First-principles data

amorphous Si$_{3}$N$_{4}$ functionalized with NH$_{2}$ (4.3/nm²) and NH (4.3/nm²), etch step (*N)3Si(NH2) + HF(g) → (*N)2SiF(NH2) + *NH (HF breaking the Si-N back bond), at the Si that starts bonded to N at 1.72, N at 1.75, N at 1.77 and N at 1.77 Å, whose 1.77 Å bond breaks, 1.16 nm² cell / HSE06-D3(BJ)//r2SCAN+rVV10 (remark: r2SCAN+rVV10 missed its lab check on barriers; a higher saddle may lie on the way; its edge-sharing tetrahedra may be unusually reactive; one patch of a glass that a learned potential made; one site of one small amorphous model; the saddle covers only a later part of the step; the saddle covers only part of the step; the surface is metastable, as it has a lower form) / reverse barrier height: 2.10 eV
near-interface N-Si2 dangling bond in the Si$_{3}$N$_{4}$/Si(001) system, 3.1 Å into the amorphous Si3N4 from interface 1, total charge 0, reaction: N• + H2 → N-H + H / RPBE (remark: one path at one site in one model; the products have a lower arrangement; not checked against measurements) / reverse reaction barrier: 0.34 eV
hydroxylated α-cristobalite SiO$_{2}$(101) with 4.9 single silanols per nm², etch step (*NH)2(*O)SiF + HF(g) + HF(g) → (*NH)(*O)SiF2···*NH2 + HF(g) (HF adding across the Si-N back bond, with a second HF as the proton's relay; NH in place of two of the site's O neighbours), 1.63 nm² cell / HSE06-D3(BJ)//r2SCAN+rVV10 (remark: r2SCAN+rVV10 missed its lab check on barriers; a higher saddle may lie on the way; the saddle covers only a later part of the step; the saddle covers only part of the step) / reverse barrier height referenced to the adsorbed products: 0.37 eV
2Al+1Ga-backed N dangling-bond trap near Si$_{3}$N$_{4}$ on polar-face Al$_{0.25}$Ga$_{0.75}$N, 0.8 Å into the Al0.25Ga0.75N from interface 2, the N face, (000-1), of Al0.25Ga0.75N against Si3N4, total charge 0, reaction: N-H + H′2 → N-H′ + HH′ / HISS (remark: one path at one site in one model; an end point may not be fully relaxed; more than one step, with one saddle converged; the path dips below its end; not checked against measurements) / reverse reaction barrier: 1.12 eV
hydroxylated α-Al2O3(0001), with 15.3 bridging OH per nm², reaction O-H* + O-MoCl4* → (O)2MoCl3* + HCl (later ligand exchange; following O-H* + MoCl5 → O-MoCl4* + HCl; the grafted Mo is bonded to one O of the surface), 1.37 nm² cell / r2SCAN+rVV10 (remark: this method missed its lab check on barriers; other bonds change too) / E$_{b}$,rev referenced to the adsorbed products: 1.10 eV
otherwise H-saturated Si(001)(2×1) containing SB steps without rebonding, reaction SiH3* + H* → SiH2* + H2(g) (elimination from an adsorbed fragment; the group's H leaves with the other site's H) at two neighbouring atoms of a step's edge (Si-SiH3 and Si-H), 4.73 nm² cell / r2SCAN+rVV10 (remark: not checked against measurements; other bonds change too; the path's product lies well above the lowest) / E$_{b}$,rev referenced to the adsorbed products: 0.39 eV
Ge(001) 2×1 surface without co-adsorbates, reaction SiH2* → SiH* + H* (decomposition of an adsorbed fragment; the group's H moves to a surface Ge atom that is bonded to its site) bridging neighbouring atoms of two dimers in one row (Ge and Sn), 2.56 nm² cell / r2SCAN+rVV10 (remark: this method missed its lab check on barriers; other bonds change too; the surface rearranged as it relaxed) / activation energy of the reverse reaction: 0.22 eV
O-vacancy defect near the Hf$_{0.5}$Zr$_{0.5}$O$_{2}$(100) (orthorhombic)/Al$_{2}$O$_{3}$ (amorphous) interface, 0.0 Å into the amorphous Al2O3 from interface 1, total charge +1, reaction: H in the O vacancy → the vacancy + H on a nearby anion / HSE06 (remark: one path at one site in one model; the products have a lower arrangement; not checked against measurements) / reverse reaction barrier: 0.12 eV / total-energy change from initial to final state: 2.56 eV
V_O near the a-SiO$_{2}$/a-InGaZnO$_{4}$ interface, 6.3 Å into the amorphous InGaZnO4 from interface 2, total charge 0, reaction: the O vacancy + H2 → 2 H on its cations / HSE06 (remark: one path at one site in one model; an end point may not be fully relaxed; more than one step, with one saddle converged; the products have a lower arrangement; not checked against measurements) / reverse reaction barrier: 0.85 eV
vacant N site near the boundary between Al$_{2}$O$_{3}$ and GaN(0001), 6.2 Å into the GaN from interface 2, the N face, (000-1), of GaN against Al2O3, total charge +2, reaction: H in the N vacancy → the vacancy + H on a nearby anion / r²SCAN (remark: one path at one site in one model; the products have a lower arrangement; not checked against measurements) / reverse reaction barrier: 0.88 eV / total-energy change from initial to final state: 1.35 eV
m-HfO$_{2}$($\bar{1}$11) surface with mixed hydroxylation, 2.3 bridging and 2.3 terminal OH per nm², reaction O-H* + HfCp(NMe2)3 → O-Hf(C5H5)(NMe2)2* + HNMe2 (first ligand exchange), 1.31 nm² cell / HSE06-D3(BJ)//r2SCAN+rVV10 (remark: r2SCAN+rVV10 missed its lab check on barriers; a barrierless path may exist; a higher saddle may lie on the way; a lower path may exist; other bonds change too) / E$_{b}$,rev referenced to the adsorbed products: 1.14 eV
adsorbate-free wurtzite ZnO(10$\bar{1}$0), ligand transfer O* + CCl4 → O-CCl3* + Cl*, which hands Cl to a top Zn atom (originally bonded to 3 O), 1.34 nm² cell / r2SCAN+rVV10 (remark: not checked against measurements; other bonds change too) / activation energy of the reverse reaction: 3.43 eV